First-principles data

scalar-relativistic r2SCAN predicts that a single gas-phase pair of neutral Fe and Se atoms (lowest-energy state found, zero impact parameter, as a function of c.m. collision energy) (remark: not checked against measurements) has a closest-approach distance at 1 eV of 1.648 Å, a closest-approach distance at 3 eV of 1.584 Å, a closest-approach distance at 10 eV of 1.444 Å, a closest-approach distance at 30 eV of 1.249 Å, a closest-approach distance at 100 eV of 1.003 Å and a closest-approach distance at 300 eV of 0.787 Å.

DFT-PBEsol gives layered hexagonal (held flat) Al0.75Sc0.25N with Ge on 18.8% of the cation sites and compensating vacancies on 6.25% of the cation sites (stress-free, one quasi-random Al24Sc12Ge9N48 cell) (remark: not checked against measurements) a lattice constant a of 3.410 Å and a c lattice parameter of 4.309 Å.

RPBE//r2SCAN+rVV10 gives the reaction SiH3(g) + H* → SiH4(g) (abstraction by a radical) at a surface Si atom on H/Si(110) (1.25 nm² supercell) (remark: r2SCAN+rVV10 missed its lab check on barriers; no saddle was found; the barrier from the intact adsorbed state is unknown) an energetic span δE, max(E$_{j}$ − E$_{i}$) with state j after state i, desorption included of 0.00 eV.

transition-state theory on optB88-vdW//r2SCAN+rVV10 gives the reaction HfCp2Cl2 → C10H9Cl2Hf* + H* (by C-H scission; HfCp2Cl2 = dichlorobis(cyclopentadienyl)hafnium) at a full inhibitor layer of aniline (bound by aniline → C6H6N* + ½ H2; 2.0 per nm²) on pristine W(110) (1.48 nm² supercell, gas pressure 10 Pa) (remark: not checked against measurements; with estimated vibrations) a k$_{B}$ T² d ln k/dT for the reaction from the adsorbed state at 250 °C of 0.70 eV, a log10 of the forward rate constant from the adsorbed state (s⁻¹) at 250 °C of 6.4, a log10 of the reverse rate constant in s⁻¹ at 250 °C of 4.1 and a log10 of the reaction probability at 250 °C of -1.5.